{"compound": "C", "system": "interstitial nickel diffusion, diamond-cubic, neutral", "method": "CCSD(T) embedded in RPA+", "migration barrier (in all three dimensions) [eV]": 0.25}
{"compound": "SrNb2O4", "space_group": "Pbcm", "system": "missing oxygen atom (V_O), 4d site at (0.49, 0.65, 0.25)", "method": "r2SCAN with HSE06 band edges", "unpaired electrons (charge 0)": 0.00, "unpaired electrons (charge -1)": 1, "unpaired electrons (charge -2)": 0.00}